{"compound": "amorphous InGaZnO4", "system": "In atom (neighbours O at 2.09, 2.11, 2.11, 2.20 and 2.39 Å; nearest metal Zn at 3.28 Å; 2.47 Å from the defect) at an O vacancy holding one H (charge 0; as H on metal; the missing O was bonded to 3 In and 1 Ga; nearest metals Ga at 1.7 Å, In at 2.0 Å, In at 2.3 Å, In at 2.5 Å and Ga at 3.4 Å)", "method": "LAK on r2SCAN geometries", "remark": "not checked against measurements; a learned potential made the glass; the isotropic part lacks core polarization; this form is never the stable one in HSE06", "¹¹⁵In isotropic hyperfine coupling constant [MHz]": 164, "¹¹⁵In HFCC (smallest-magnitude principal component) [MHz]": 162, "middle eigenvalue of the In-115 hyperfine matrix (ordered by magnitude) [MHz]": 162, "¹¹⁵In hyperfine coupling tensor principal component (largest in magnitude) [MHz]": 170}